Simulation summary

CH<sub>3</sub>N<sub>2</sub>ORb (Pbca, orthorhombic) | r²SCAN+rVV10 | electron mass (along a) 0.61 m_e | electron mass (along c) 0.62 m_e | electron mass (along b) 0.83 m_e
RuMo<sub>2</sub>Se<sub>4</sub> (P1, triclinic) | DFT-r2SCAN | electron mass (at 8° from [01−1]) 1.5 m_e | electron mass (at 6° from [1−1−1]) 5.9 m_e | electron mass (at 24° from [110]) 8.0 m_e
Ce2InBr8 (C2/m) | r²SCAN+U | electron mass (at 20° from the normal to the ab plane) 0.92 m_e | electron mass (at 20° from a) 4.5 m_e | electron mass (along b) 5.7 m_e
NaMgTeI (P3m1) | r²SCAN+rVV10 | electron mass (in the ab plane) 0.21 m_e | electron mass (along c) 0.28 m_e
SbO(AsO<sub>4</sub>) (C2/c, monoclinic) | DFT-r2SCAN | electron mass (normal to the ab plane) 0.41 m_e | electron mass (along b) 0.45 m_e | electron mass (along a) 0.49 m_e
La<sub>2</sub>Pd<sub>2</sub>O<sub>5</sub> (P4<sub>2</sub>/m, tetragonal) | DFT-r2SCAN | electron mass (in the ab plane) 1.9 m_e | electron mass (along c) 1.1 m_e
InF<sub>4</sub> (C2/m, monoclinic) | r²SCAN+rVV10 | electron mass (along [10−1]) 2.0 m_e | electron mass (along b) 6.4 m_e | electron mass (at 3° from [101]) 13 m_e
C<sub>8</sub>H<sub>20</sub>N<sub>6</sub>S<sub>2</sub> (Cc, monoclinic) | r²SCAN+rVV10 | electron mass (along a) 1.8 m_e | electron mass (along b) 5.8 m_e
Na2C3O2 (C2/c) | DFT-r2SCAN | electron mass (along b) 1.7 m_e | electron mass (along c) 2.5 m_e | electron mass (normal to the bc plane) 9.2 m_e
FrTlNiF<sub>6</sub> (Imma, orthorhombic) | r²SCAN+U | electron mass (along b) 0.70 m_e | electron mass (along a) 0.80 m_e | electron mass (along c) 0.89 m_e
K4AsH (C2/c) | r²SCAN+rVV10 | electron mass (at 2° from c) 0.35 m_e | electron mass (along b) 1.1 m_e | electron mass (at 2° from the normal to the bc plane) 2.1 m_e
C<sub>18</sub>H<sub>18</sub>N<sub>2</sub> (P-1, triclinic) | r²SCAN+rVV10 | electron mass (at 2° from [1−1−1]) 7.4 m_e | electron mass (at 22° from b) 15 m_e | electron mass (at 28° from the normal to the bc plane) 46 m_e
Cs3(B12H12)Br (R-3m) | DFT-r2SCAN | electron mass (in the ab plane) 0.40 m_e | electron mass (along c) 0.48 m_e
Na4CdZnSi4O12 (C2) | DFT-r2SCAN | electron mass (along b) 0.50 m_e | electron mass (at 3° from a) 0.53 m_e | electron mass (at 3° from the normal to the ab plane) 0.59 m_e
LuScO<sub>3</sub> (Pnma, orthorhombic) | DFT-r2SCAN | electron mass (along c) 2.3 m_e | electron mass (along a) 2.5 m_e | electron mass (along b) 3.3 m_e
Cu2HfS3 (P21/m) | DFT-r2SCAN | electron mass (along b) 0.45 m_e | electron mass (at 26° from the normal to the bc plane) 2.2 m_e | electron mass (at 4° from [10−1]) 19 m_e
Ag<sub>4</sub>SiSe<sub>4</sub> (Cm, monoclinic) | DFT-r2SCAN | electron mass (along b) 0.19 m_e | electron mass (at 12° from the normal to the bc plane) 0.23 m_e | electron mass (at 12° from c) 0.52 m_e
BiTa(P2O7)2 (P21/c) | DFT-r2SCAN | electron mass (along c) 0.84 m_e | electron mass (along b) 0.85 m_e
SmTmS<sub>3</sub> (Pnma, orthorhombic) | DFT-r2SCAN | electron mass (along b) 0.35 m_e | electron mass (along c) 0.39 m_e | electron mass (along a) 0.43 m_e
Bi2PdO5 (Pnma) | DFT-r2SCAN | electron mass (along b) 0.16 m_e | electron mass (along c) 11 m_e | electron mass (along a) 12 m_e
Mg3Fe3(AsO4)4 (P21/c) | r²SCAN+U | electron mass (at 17° from the normal to the ab plane) 0.44 m_e | electron mass (along b) 0.45 m_e | electron mass (at 17° from a) 0.47 m_e
BiNiPuO<sub>6</sub> (P-31c, trigonal) | r²SCAN+U | electron mass (in the ab plane) 4.4 m_e | electron mass (along c) 2.0 m_e
Pd(O<sub>2</sub>)Cl<sub>2</sub> (P-1, triclinic) | r²SCAN+rVV10 | electron mass (along a) 0.67 m_e | electron mass (along c) 9.8 m_e
Cr<sub>4</sub>V<sub>2</sub>O<sub>9</sub> (P-3c1, trigonal) | r²SCAN+U | electron mass (in the ab plane) 7.0 m_e | electron mass (along c) 48 m_e